Calculations on the reaction NH3* + Cl* → NH2* + HCl* on Al-terminated θ-CuAl2(001) with harmonic transition-state theory on RPBE//rev-vdW-DF2 (remark: a lower minimum lies just before the saddle) yield a base-10 logarithm of the per-site forward rate constant in s⁻¹ at 200 °C and unit coverages of -3.9, a base-10 logarithm of the per-site forward rate constant in s⁻¹ at 300 °C and unit coverages of -1.0 and a base-10 logarithm of the per-site forward rate constant in s⁻¹ at 400 °C and unit coverages of 1.0.

Calculations on PO* dissociation to O* and P* on the Mo(321) surface with r²SCAN+rVV10//rev-vdW-DF2 (remark: not checked against measurements) yield a reaction energy for separately adsorbed reactants and products of -1.58 eV.

Calculations on Pd on Si's site in diamond cubic Si in Fd-3m (net spin 0 μB at charge 0 and 1 μB at charge -1) with DD-r²SCAN (remark: the spin is unsure) yield a (0/1−) acceptor level above the valence band of 0.85 eV and a (0/1−) acceptor level below the conduction band of 0.29 eV. In experiments on Si (Fd-3m), the defect level above the valence band is 0.34 eV (for Pd, acceptor) and the defect level below the conduction band is 0.22 eV (single crystal, for Pd, acceptor, substitutional).

Calculations on adsorbed CO on Rh(111) with RPBE//rev-vdW-DF2 (remark: the same calculation in rev-vdW-DF2 missed its lab check on binding energies) yield an adsorption Gibbs free energy ΔG_ads(T, p) at T = 200 °C and p = 10 Pa, harmonic approximation of -0.41 eV, an adsorption Gibbs free energy ΔG_ads(T, p) at T = 300 °C and p = 10 Pa, harmonic approximation of -0.17 eV and an adsorption Gibbs free energy ΔG_ads(T, p) at T = 400 °C and p = 10 Pa, harmonic approximation of 0.07 eV.